MnF3 (space group R-3), transition: Curie / r2SCAN linear response / linear-response spin-wave stiffness constant: 171 meV Å²